Relaxed structures from a DFT study of interstitial O near the interface of SiO2 on the polar faces of 4H-SiC

They can include metastable forms and reference structures, such as a clean host or a free molecule. Learned potentials proposed many of the starting structures, and made any amorphous part.

A periodic cell (C91H8O64Si120, charge +1, net moment 1 μB), relaxed in r2SCAN:
283
Lattice="11.0972 0 0 -0.4268 11.089 0 -0.8096 0.6209 25.9901" pbc="T T T"
Si 0.626 3.713 0.419
C 4.001 4.66 0.538
C 4.933 1.634 0.639
C 1.916 2.412 0.644
C 10.861 0.101 0.743
C 9.992 3.072 0.652
C 6.178 6.848 0.697
C 3.138 7.597 0.666
C 8.27 9.031 0.697
C 7.956 1.043 0.754
C 7.018 3.892 0.794
C 9.235 6.054 0.786
C 0.203 8.248 0.803
C 5.293 9.805 0.78
C 2.311 10.568 0.754
O 1.062 5.365 1.063
Si 3.635 2.909 1.242
Si 5.732 5.14 1.311
Si 2.806 5.88 1.312
Si 4.889 8.071 1.335
Si 7.024 10.32 1.289
Si 1.451 0.691 1.361
Si 6.588 2.172 1.369
Si 8.737 4.293 1.394
Si 7.86 7.324 1.353
Si 1.9 8.832 1.367
Si 9.981 9.492 1.376
Si 4.033 11.043 1.361
Si 9.661 1.382 1.458
Si -0.207 6.576 1.463
C 1.474 0.685 3.24
C 6.596 2.154 3.247
C 3.626 2.902 3.161
C 5.733 5.118 3.208
C 2.779 5.861 3.19
C 7.886 7.325 3.232
C 4.89 8.076 3.222
C 1.909 8.813 3.244
C 7.036 10.317 3.198
C 4.038 11.04 3.24
C 9.612 1.403 3.298
C 8.746 4.353 3.253
C -0.22 6.582 3.287
C 10.007 9.528 3.252
C 0.636 3.629 3.453
Si 2.373 4.133 3.849
Si 6.6 8.578 3.848
Si 6.173 0.432 3.874
Si 3.19 1.183 3.863
Si 0.212 1.888 3.921
Si 8.305 2.63 3.895
Si 5.318 3.391 3.858
Si 10.436 4.861 3.91
Si 7.445 5.599 3.86
Si 4.478 6.357 3.867
Si 1.503 7.089 3.885
Si 9.582 7.82 3.9
Si 3.618 9.313 3.877
Si 0.624 10.04 3.882
Si 8.732 10.763 3.891
C 7.452 5.599 5.747
C 6.601 8.57 5.742
C 6.176 0.421 5.761
C 3.191 1.178 5.762
C 0.206 1.898 5.803
C 8.307 2.636 5.771
C 5.32 3.385 5.752
C 2.359 4.131 5.759
C 10.445 4.861 5.788
C 4.469 6.352 5.753
C 1.498 7.08 5.764
C 9.594 7.816 5.774
C 3.617 9.308 5.767
C 0.63 10.039 5.773
C 8.733 10.765 5.772
Si 1.491 0.673 6.417
Si 9.585 1.399 6.4
Si 6.594 2.141 6.391
Si 3.626 2.893 6.408
Si 0.647 3.633 6.394
Si 8.731 4.364 6.39
Si 5.741 5.114 6.381
Si 2.775 5.853 6.407
Si -0.211 6.59 6.395
Si 7.874 7.332 6.377
Si 4.897 8.076 6.394
Si 1.916 8.809 6.405
Si 10.019 9.543 6.408
Si 7.025 10.284 6.406
Si 4.045 11.031 6.405
C 7.873 7.337 8.247
C 1.489 0.677 8.301
C 9.587 1.397 8.267
C 6.592 2.132 8.269
C 3.624 2.89 8.299
C 0.653 3.634 8.269
C 8.74 4.362 8.26
C 5.739 5.116 8.258
C 2.769 5.849 8.295
C -0.204 6.589 8.262
C 4.898 8.072 8.28
C 1.916 8.805 8.289
C 10.021 9.543 8.288
C 7.026 10.286 8.293
C 4.044 11.027 8.296
Si 9.171 6.119 8.847
Si 7.885 0.923 8.933
Si 1.919 2.407 8.943
Si 10.049 3.112 8.869
Si 7.003 3.862 8.858
Si 4.045 4.614 8.938
Si 1.062 5.352 8.93
Si 6.175 6.837 8.908
Si 3.199 7.575 8.936
Si 0.207 8.309 8.92
Si 8.308 9.052 8.919
Si 5.32 9.791 8.939
Si 2.342 10.53 8.933
Si -0.654 11.273 8.925
Si 4.894 1.657 8.958
C 10.062 3.099 10.726
C 6.996 3.852 10.705
C 9.172 6.123 10.692
C 7.89 0.927 10.84
C 1.918 2.414 10.845
C 4.049 4.614 10.839
C 1.062 5.348 10.835
C 6.177 6.835 10.801
C 3.204 7.574 10.837
C 0.204 8.301 10.807
C 8.308 9.049 10.81
C 5.321 9.79 10.839
C 2.337 10.529 10.817
C -0.657 11.279 10.814
C 4.892 1.655 10.881
Si 8.743 4.358 11.126
Si 1.483 0.68 11.432
Si 5.783 5.097 11.412
Si -0.247 6.566 11.42
Si 7.893 7.304 11.411
Si 1.907 8.805 11.442
Si 10.025 9.548 11.419
Si 9.598 1.431 11.476
Si 6.617 2.167 11.474
Si 3.613 2.905 11.52
Si 0.614 3.626 11.478
Si 2.775 5.85 11.475
Si 4.913 8.066 11.484
Si 7.033 10.283 11.46
Si 4.032 11.002 11.497
C 8.75 4.341 12.849
C 1.488 0.68 13.287
C 5.827 5.083 13.29
C -0.274 6.538 13.319
C 7.913 7.274 13.305
C 1.89 8.8 13.316
C 10.028 9.563 13.287
C 7.034 10.281 13.344
C 6.631 2.176 13.406
C 0.577 3.629 13.429
C 2.795 5.863 13.377
C 4.931 8.059 13.424
C 4.029 10.982 13.413
C 9.597 1.456 13.452
C 3.595 2.922 13.479
Si 7.648 5.441 13.823
Si 8.367 2.882 13.909
Si 10.207 4.797 13.877
Si 4.566 6.303 13.943
Si 1.432 7.076 13.92
Si 9.608 7.819 13.873
Si 0.63 10.048 13.912
Si 6.178 0.423 13.979
Si 3.175 1.149 13.985
Si 0.239 1.877 14.019
Si 5.359 3.414 13.985
Si 6.674 8.53 13.987
Si 8.741 10.781 13.954
Si 2.261 4.198 14.057
Si 3.569 9.22 14.056
C 8.73 4.412 15.173
H 1.271 7.149 15.367
O 9.55 7.953 15.504
O 6.05 0.393 15.592
O 2.974 1.027 15.618
O 5.523 3.627 15.616
O 4.806 6.17 15.572
O 7 8.567 15.619
O 0.685 10.214 15.558
O 8.744 10.526 15.586
O 0.449 1.663 15.68
O 2.015 4.482 15.672
O 3.349 8.947 15.676
Si 8.498 9.015 16.156
Si 1.549 0.545 16.251
H 8.71 4.454 16.258
Si 5.203 4.92 16.539
Si 6.239 0.71 17.148
H 10.432 1.742 17.11
Si 2.42 5.139 17.105
O 2.457 6.754 17.108
Si 3.1 8.247 17.135
O 7.465 1.752 17.276
O 3.898 4.577 17.43
O 6.294 5.292 17.666
O 8.768 8.964 17.724
O 4.911 1.414 17.767
O 4.556 8.172 17.822
O 6.112 10.379 17.881
O 1.237 11.5 17.854
O 10.027 1.501 17.956
O 2.11 9.105 18.089
O 1.516 4.574 18.32
Si 8.608 2.122 18.354
O 8.713 3.745 18.475
O 8.96 6.456 18.648
Si 5.604 9.052 18.666
Si 8.413 7.959 18.935
Si 1.503 10.322 18.966
O 6.803 8.047 19.073
Si 4.599 2.196 19.153
O 3.039 2.59 19.265
Si 5.907 5.029 19.26
O 5.537 3.464 19.4
Si 8.713 5.053 19.431
Si 1.922 3.682 19.622
O 8.146 1.419 19.742
O 0.099 10.002 19.695
H 4.852 5.907 19.755
O 4.895 9.554 20.018
O 0.575 2.942 20.136
O 7.262 5.22 20.13
O 2.537 10.664 20.192
O 4.998 1.162 20.325
O 9.104 8.512 20.277
O 9.832 4.826 20.569
Si 4.087 10.761 20.698
Si -0.997 9.653 20.826
O 2.456 4.641 20.852
Si 8.673 1.134 21.235
Si -0.491 3.549 21.196
O 9.22 10.927 21.296
O 9.572 2.418 21.662
O 1.059 6.709 21.707
Si 1.639 5.242 22.116
O -0.251 9.006 22.126
O 7.367 0.955 22.198
O 4.541 10.679 22.263
O 0.403 4.2 22.402
Si 0.196 7.598 22.743
O 9.978 6.696 23.143
Si 5.623 11.606 23.054
O 2.436 5.536 23.497
O 5.211 1.716 23.72
O 8.641 4.228 23.807
O 1.084 7.812 24.101
Si 9.588 5.527 24.168
O 6.511 8.464 24.184
O 2.657 1.479 24.342
O 9.677 1.944 24.283
O 3.889 3.696 24.262
O 4.973 5.941 24.288
O 3.914 8.099 24.345
O 2.336 10.013 24.342
O 8.698 10.332 24.333
O -0.004 11.213 24.324
O 6.167 10.873 24.387
Si 3.566 5.201 24.6
Si 4.061 2.199 24.724
O 7.295 6.364 24.733
Si 5.38 7.438 24.802
Si 2.414 8.466 24.783
Si 7.242 9.769 24.828
Si 8.647 3.026 24.913
O -0.176 4.916 24.887
Si 1.498 11.251 24.895
Si 9.627 11.576 24.869
O 7.318 2.133 25.329
C 8.367 6.349 25.348
H 1.285 2.827 25.562
H 6.217 4.491 25.689
H -0.627 8.832 25.696
H 4.458 10.429 25.677

A periodic cell (C91H8O64Si120, charge +1, net moment 1 μB), relaxed in r2SCAN:
283
Lattice="11.0972 0 0 -0.4268 11.089 0 -0.8096 0.6209 25.9901" pbc="T T T"
C 4.006 4.67 0.501
C 4.922 1.638 0.648
C 6.169 6.862 0.716
C 3.144 7.615 0.659
C 8.274 9.026 0.707
C 10.843 0.114 0.765
C 7.925 1.016 0.77
C 1.887 2.373 0.77
C 9.94 3.039 0.757
C 7.003 3.89 0.788
C 9.252 6.035 0.813
C 0.194 8.278 0.813
C 5.287 9.809 0.784
C 2.308 10.562 0.756
O 1.069 5.492 1.069
Si 3.624 2.907 1.242
Si 0.561 3.566 1.268
Si 5.717 5.14 1.311
Si 2.802 5.902 1.296
Si 7.015 10.306 1.296
Si 1.45 0.656 1.403
Si 6.574 2.172 1.375
Si 8.707 4.312 1.403
Si 7.872 7.32 1.361
Si 4.881 8.085 1.352
Si 1.896 8.836 1.371
Si 9.976 9.503 1.388
Si 4.024 11.046 1.367
Si 9.61 1.346 1.505
Si -0.208 6.625 1.505
C 3.619 2.912 3.164
C 0.61 3.643 3.18
C 5.726 5.122 3.208
C 2.777 5.865 3.183
C 7.882 7.324 3.239
C 4.88 8.081 3.23
C 1.904 8.819 3.249
C 7.03 10.316 3.204
C 4.031 11.044 3.244
C 1.464 0.675 3.269
C 9.596 1.4 3.33
C 6.586 2.16 3.251
C 8.729 4.367 3.264
C -0.224 6.596 3.32
C 9.998 9.532 3.265
Si 2.337 4.133 3.823
Si 6.166 0.436 3.877
Si 3.184 1.188 3.866
Si 0.207 1.918 3.903
Si 8.291 2.641 3.902
Si 5.306 3.398 3.862
Si 10.44 4.853 3.893
Si 7.437 5.603 3.87
Si 4.469 6.356 3.869
Si 1.503 7.095 3.892
Si 9.575 7.824 3.917
Si 6.594 8.579 3.854
Si 3.61 9.319 3.885
Si 0.615 10.039 3.902
Si 8.724 10.761 3.912
C 2.338 4.134 5.731
C 6.594 8.574 5.747
C 6.171 0.426 5.763
C 3.186 1.183 5.763
C 0.203 1.919 5.78
C 8.297 2.643 5.775
C 5.312 3.393 5.755
C 10.446 4.859 5.767
C 7.445 5.606 5.755
C 4.462 6.355 5.755
C 1.496 7.087 5.768
C 9.585 7.821 5.787
C 3.61 9.314 5.772
C 0.622 10.041 5.787
C 8.727 10.767 5.786
Si 1.482 0.685 6.411
Si 9.582 1.41 6.395
Si 6.586 2.148 6.393
Si 3.612 2.903 6.399
Si 0.641 3.641 6.393
Si 8.73 4.371 6.386
Si 5.735 5.12 6.385
Si 2.766 5.853 6.4
Si -0.216 6.589 6.39
Si 7.866 7.337 6.385
Si 4.89 8.08 6.396
Si 1.91 8.814 6.412
Si 10.012 9.546 6.42
Si 7.018 10.289 6.412
Si 4.039 11.038 6.407
C 1.482 0.685 8.297
C 9.584 1.405 8.263
C 6.587 2.139 8.27
C 3.617 2.898 8.292
C 0.648 3.641 8.266
C 8.737 4.37 8.257
C 5.733 5.123 8.26
C 2.764 5.852 8.29
C -0.209 6.593 8.259
C 7.866 7.344 8.253
C 4.892 8.078 8.281
C 1.911 8.811 8.293
C 10.015 9.548 8.296
C 7.02 10.292 8.298
C 4.038 11.034 8.297
Si 9.166 6.125 8.847
Si 7.881 0.931 8.931
Si 1.914 2.414 8.939
Si 10.044 3.119 8.866
Si 6.999 3.869 8.856
Si 4.039 4.62 8.934
Si 1.057 5.358 8.927
Si 6.169 6.844 8.911
Si 3.194 7.579 8.934
Si 0.202 8.313 8.921
Si 8.301 9.058 8.923
Si 5.314 9.798 8.941
Si 2.335 10.538 8.932
Si -0.659 11.28 8.925
Si 4.888 1.665 8.954
C 10.057 3.106 10.724
C 6.993 3.86 10.704
C 9.168 6.131 10.692
C 7.886 0.934 10.839
C 1.914 2.421 10.841
C 4.045 4.621 10.836
C 1.058 5.355 10.832
C 6.173 6.842 10.803
C 3.2 7.582 10.833
C 0.2 8.307 10.807
C 8.303 9.056 10.813
C 5.316 9.797 10.84
C 2.333 10.537 10.816
C -0.661 11.287 10.814
C 4.888 1.662 10.878
Si 8.739 4.366 11.125
Si 1.479 0.688 11.43
Si 5.779 5.104 11.41
Si -0.251 6.572 11.419
Si 7.889 7.311 11.413
Si 1.904 8.812 11.439
Si 10.02 9.555 11.419
Si 9.594 1.438 11.474
Si 6.613 2.175 11.471
Si 3.609 2.911 11.514
Si 0.609 3.632 11.472
Si 2.772 5.858 11.467
Si 4.909 8.073 11.484
Si 7.029 10.29 11.46
Si 4.028 11.011 11.497
C 8.747 4.348 12.848
C 1.485 0.688 13.285
C 5.824 5.09 13.289
C -0.277 6.544 13.318
C 7.909 7.281 13.307
C 1.888 8.808 13.312
C 10.025 9.569 13.287
C 7.032 10.289 13.345
C 6.628 2.186 13.403
C 0.574 3.635 13.421
C 2.794 5.872 13.365
C 4.928 8.067 13.424
C 4.027 10.992 13.416
C 9.593 1.463 13.451
C 3.594 2.928 13.47
Si 7.645 5.448 13.823
Si 8.364 2.889 13.907
Si 10.205 4.803 13.874
Si 4.563 6.311 13.939
Si 1.431 7.082 13.913
Si 9.605 7.826 13.874
Si 0.627 10.055 13.908
Si 6.179 0.434 13.977
Si 3.172 1.157 13.983
Si 0.235 1.885 14.015
Si 5.355 3.423 13.982
Si 2.262 4.204 14.035
Si 6.671 8.538 13.988
Si 8.738 10.789 13.954
Si 3.566 9.229 14.054
C 8.728 4.418 15.172
H 1.272 7.155 15.36
O 9.549 7.96 15.505
O 6.073 0.415 15.592
O 2.967 1.038 15.616
O 5.513 3.636 15.615
O 2.027 4.493 15.643
O 4.8 6.18 15.569
O 6.999 8.576 15.621
O 0.682 10.221 15.555
O 8.743 10.533 15.587
O 0.44 1.67 15.677
O 3.343 8.96 15.674
Si 1.541 0.553 16.245
Si 8.497 9.022 16.157
H 8.71 4.458 16.258
Si 5.197 4.931 16.538
H 10.421 1.731 17.116
Si 2.412 5.151 17.074
O 2.446 6.766 17.103
Si 3.094 8.257 17.131
Si 6.248 0.726 17.15
O 7.468 1.769 17.313
O 3.889 4.6 17.429
O 4.912 1.43 17.749
O 6.294 5.298 17.663
O 8.768 8.972 17.727
O 4.553 8.18 17.812
O 1.221 11.503 17.848
O 6.114 10.391 17.879
O 10.027 1.502 17.971
O 2.106 9.111 18.091
O 1.469 4.551 18.239
Si 8.62 2.143 18.38
O 8.741 3.766 18.489
O 8.969 6.479 18.684
Si 5.6 9.061 18.656
Si 8.41 7.981 18.948
Si 1.493 10.33 18.962
Si 4.587 2.212 19.131
O 6.799 8.059 19.073
O 3.02 2.586 19.218
Si 5.909 5.043 19.258
O 5.512 3.486 19.399
Si 1.901 3.686 19.546
Si 8.726 5.067 19.454
O 0.095 10.007 19.704
O 8.169 1.468 19.788
H 4.869 5.938 19.753
O 4.881 9.567 20.002
O 0.566 2.953 20.102
O 7.264 5.217 20.135
O 2.526 10.683 20.183
O 4.99 1.181 20.304
O 9.081 8.556 20.293
O 9.839 4.844 20.602
O 2.467 4.706 20.706
Si 4.078 10.781 20.675
Si -0.997 9.678 20.843
Si -0.449 3.574 21.204
Si 8.697 1.173 21.278
O 9.245 10.965 21.326
O 9.604 2.458 21.713
O 1.034 6.719 21.702
Si 1.737 5.284 22.027
O -0.257 9.013 22.142
O 7.384 0.967 22.239
O 4.53 10.695 22.237
O 0.526 4.212 22.352
Si 0.168 7.591 22.743
O 9.914 6.723 23.135
Si 5.636 11.557 23.063
O 2.768 5.618 23.242
O 5.245 1.626 23.819
O 8.516 4.403 24.041
O 1.082 7.755 24.102
O 4 3.699 24.246
O 9.682 2.05 24.323
Si 9.377 5.771 24.304
O 5.141 5.968 24.347
O 3.896 8.12 24.313
O 6.679 8.244 24.305
O 2.267 10.014 24.319
O 8.699 10.384 24.346
O 6.144 10.662 24.307
O -0.023 11.3 24.328
O 2.662 1.504 24.354
Si 3.683 5.218 24.526
Si 4.075 2.198 24.749
O 0.911 4.831 24.692
Si 5.321 7.505 24.841
Si 2.382 8.477 24.782
Si 7.3 9.688 24.842
Si 1.479 11.283 24.897
Si 9.607 11.648 24.888
Si 8.645 3.082 25.028
C -0.17 4.994 25.114
O 7.35 2.091 25.352
O 8.644 6.745 25.36
H 1.07 2.899 25.671
H 6.218 4.498 25.684
H -0.646 8.844 25.708
H 4.455 10.436 25.68

A periodic cell (C91H8O64Si120), relaxed in r2SCAN:
283
Lattice="11.0972 0 0 -0.4268 11.089 0 -0.8096 0.6209 25.9901" pbc="T T T"
C 1.066 5.724 0.4
C 4.066 4.653 0.478
C 4.931 1.665 0.639
C 3.234 7.725 0.603
C 7.935 1.038 0.725
C 6.17 6.883 0.686
C 8.279 9.047 0.699
C 2.342 10.579 0.748
C 10.835 0.149 0.765
C 1.886 2.331 0.767
C 9.972 3.002 0.788
C 7.051 3.91 0.764
C 9.222 6.085 0.775
C 0.183 8.44 0.801
C 5.321 9.854 0.78
Si 2.837 5.972 1.074
Si 3.613 2.915 1.229
Si 6.596 2.195 1.341
Si 5.75 5.144 1.282
Si 7.87 7.332 1.338
Si 4.912 8.133 1.327
Si 1.919 8.862 1.339
Si 7.034 10.334 1.271
Si 1.464 0.624 1.392
Si 8.762 4.335 1.38
Si -0.219 6.738 1.351
Si 9.967 9.561 1.392
Si 4.046 11.072 1.359
Si 9.588 1.343 1.505
Si 0.524 3.287 1.508
O 0.805 4.849 1.47
C 2.757 5.853 3.073
C 6.596 2.157 3.229
C 3.617 2.897 3.152
C 8.742 4.357 3.249
C 5.732 5.115 3.182
C -0.212 6.59 3.234
C 7.883 7.32 3.222
C 4.886 8.079 3.208
C 1.918 8.81 3.225
C 7.031 10.31 3.192
C 4.038 11.044 3.238
C 1.466 0.642 3.272
C 9.586 1.367 3.342
C 9.995 9.529 3.268
C 0.592 3.484 3.363
Si 5.308 3.391 3.833
Si 2.326 4.115 3.796
Si 7.444 5.595 3.843
Si 4.445 6.343 3.805
Si 1.503 7.071 3.82
Si 6.596 8.569 3.833
Si 6.172 0.433 3.86
Si 3.181 1.176 3.858
Si 8.3 2.633 3.89
Si 10.459 4.833 3.864
Si 9.591 7.802 3.877
Si 3.614 9.311 3.861
Si 0.623 10.009 3.887
Si 8.713 10.741 3.914
Si 0.191 1.823 3.992
C 5.312 3.379 5.736
C 2.342 4.123 5.721
C 7.443 5.593 5.737
C 4.453 6.34 5.716
C 1.496 7.067 5.729
C 6.592 8.56 5.734
C 6.17 0.416 5.753
C 3.18 1.169 5.762
C 0.191 1.861 5.844
C 8.3 2.629 5.772
C 10.446 4.85 5.754
C 9.587 7.801 5.763
C 3.61 9.302 5.756
C 0.623 10.017 5.78
C 8.719 10.746 5.791
Si 1.484 0.651 6.425
Si 9.569 1.383 6.41
Si 6.585 2.138 6.377
Si 3.61 2.893 6.381
Si 0.638 3.62 6.373
Si 8.733 4.361 6.367
Si 5.73 5.11 6.353
Si 2.762 5.839 6.372
Si -0.211 6.573 6.364
Si 7.868 7.323 6.36
Si 4.885 8.062 6.367
Si 1.911 8.787 6.386
Si 10.01 9.523 6.403
Si 7.011 10.272 6.401
Si 4.037 11.024 6.391
C 8.733 4.357 8.247
C 5.728 5.111 8.24
C -0.21 6.58 8.244
C 7.864 7.33 8.238
C 1.483 0.662 8.308
C 9.57 1.387 8.276
C 6.581 2.126 8.262
C 3.613 2.885 8.283
C 0.644 3.626 8.257
C 2.76 5.84 8.275
C 4.887 8.061 8.265
C 1.91 8.792 8.28
C 10.012 9.531 8.287
C 7.012 10.277 8.292
C 4.035 11.019 8.289
Si 6.994 3.858 8.839
Si 9.165 6.113 8.829
Si 7.869 0.916 8.927
Si 4.882 1.652 8.941
Si 1.91 2.399 8.928
Si 10.039 3.106 8.856
Si 4.034 4.608 8.916
Si 1.054 5.344 8.91
Si 6.166 6.829 8.89
Si 3.19 7.562 8.918
Si 0.2 8.297 8.905
Si 8.297 9.043 8.909
Si 5.308 9.781 8.926
Si 2.335 10.517 8.925
Si -0.665 11.262 8.919
C 10.052 3.096 10.718
C 6.986 3.849 10.692
C 9.163 6.12 10.68
C 7.876 0.922 10.836
C 1.908 2.409 10.835
C 4.039 4.609 10.826
C 1.053 5.343 10.823
C 6.167 6.829 10.79
C 3.194 7.566 10.826
C 0.195 8.295 10.798
C 8.296 9.045 10.805
C 5.31 9.782 10.832
C 2.329 10.521 10.812
C -0.668 11.273 10.81
C 4.88 1.65 10.872
Si 8.733 4.355 11.112
Si 1.473 0.674 11.418
Si 5.772 5.093 11.397
Si -0.256 6.561 11.406
Si 7.883 7.299 11.398
Si 1.898 8.797 11.429
Si 10.014 9.541 11.408
Si 9.587 1.426 11.462
Si 6.605 2.165 11.459
Si 3.601 2.902 11.505
Si 0.605 3.622 11.464
Si 2.765 5.843 11.461
Si 4.902 8.059 11.471
Si 7.02 10.278 11.451
Si 4.023 10.997 11.487
C 8.738 4.34 12.837
C 1.478 0.678 13.276
C 5.815 5.081 13.28
C -0.285 6.535 13.311
C 7.901 7.272 13.297
C 1.878 8.796 13.305
C 10.017 9.559 13.279
C 7.021 10.28 13.341
C 9.585 1.454 13.441
C 6.619 2.178 13.394
C 0.566 3.627 13.42
C 2.783 5.859 13.369
C 4.92 8.055 13.416
C 4.021 10.981 13.409
C 3.583 2.922 13.47
Si 7.636 5.439 13.812
Si 8.355 2.88 13.895
Si 10.195 4.794 13.865
Si 4.554 6.299 13.934
Si 1.421 7.073 13.909
Si 9.596 7.816 13.864
Si 0.619 10.046 13.9
Si 8.73 10.779 13.942
Si 6.169 0.429 13.975
Si 3.165 1.149 13.971
Si 0.226 1.875 14.004
Si 5.347 3.413 13.973
Si 6.662 8.528 13.978
Si 3.557 9.217 14.043
Si 2.248 4.196 14.053
C 8.719 4.408 15.162
H 1.262 7.146 15.357
O 9.538 7.951 15.497
O 0.674 10.217 15.548
O 6.054 0.436 15.592
O 2.962 1.032 15.604
O 5.509 3.625 15.607
O 4.789 6.164 15.565
O 6.988 8.569 15.613
O 8.735 10.526 15.576
O 0.431 1.664 15.666
O 1.997 4.482 15.671
O 3.328 8.946 15.662
Si 8.487 9.016 16.146
Si 1.536 0.552 16.232
H 8.699 4.449 16.248
Si 5.185 4.915 16.533
H 10.399 1.752 17.101
Si 2.4 5.135 17.108
O 2.444 6.752 17.109
Si 3.083 8.248 17.122
Si 6.219 0.756 17.152
O 7.446 1.794 17.315
O 3.88 4.571 17.425
O 6.277 5.285 17.661
O 8.757 8.976 17.714
O 1.661 0.428 17.833
O 4.883 1.465 17.754
O 4.548 8.18 17.79
O 6.08 10.415 17.876
O 10.012 1.536 17.961
O 2.097 9.112 18.075
O 1.497 4.583 18.334
Si 8.602 2.165 18.383
O 8.725 3.788 18.512
Si 5.58 9.072 18.641
O 8.953 6.497 18.7
Si 8.395 8.002 18.949
Si 1.482 10.335 18.944
O 6.783 8.077 19.057
Si 4.558 2.223 19.154
O 2.996 2.61 19.295
Si 5.886 5.046 19.258
O 5.494 3.49 19.424
Si 8.705 5.09 19.479
O 0.06 10.035 19.639
Si 1.882 3.711 19.66
H 4.835 5.941 19.732
O 8.148 1.473 19.777
O 4.844 9.554 19.982
O 7.233 5.241 20.138
O 0.53 3.002 20.206
O 2.502 10.677 20.178
O 4.971 1.166 20.298
O 9.056 8.6 20.285
O 9.807 4.884 20.637
Si 4.058 10.768 20.675
Si -1.003 9.717 20.813
O 2.427 4.672 20.878
Si 8.662 1.187 21.276
Si -0.517 3.618 21.293
O 9.249 11.008 21.303
O 9.515 2.496 21.727
O 1.059 6.73 21.761
O -0.209 9.072 22.071
O 7.346 0.951 22.212
Si 1.648 5.273 22.174
O 4.526 10.667 22.224
O 0.402 4.247 22.495
Si 0.201 7.68 22.754
Si 5.62 11.533 23.066
O 9.944 6.853 23.16
O 2.537 5.528 23.503
O 5.204 1.571 23.827
O 8.843 4.463 24.107
O 1.151 7.962 24.051
O 4.143 3.724 24.206
O 3.952 8.222 24.242
O 9.757 2.038 24.306
O 5.088 6.021 24.293
O 6.689 8.27 24.268
O 2.401 10.174 24.296
O 8.716 10.39 24.328
O 6.165 10.671 24.306
O 0.002 11.264 24.343
O 2.608 1.638 24.368
Si 9.577 5.906 24.411
Si 3.695 5.196 24.588
Si 4.076 2.233 24.745
Si 2.465 8.624 24.742
Si 5.329 7.542 24.806
Si 7.322 9.692 24.834
Si 1.507 11.359 24.897
Si 9.631 11.64 24.891
Si 8.786 3.113 25.044
O -0.081 5.679 25.191
O 7.431 2.131 25.318
O 8.541 6.778 25.312
H 0.94 2.978 25.669
H 6.266 4.513 25.66
H -0.64 9.001 25.696
H 4.478 10.481 25.678
